Calculated properties

Ti2Si3C5 (#156); PBE0; calculated smallest direct gap: 2.655 eV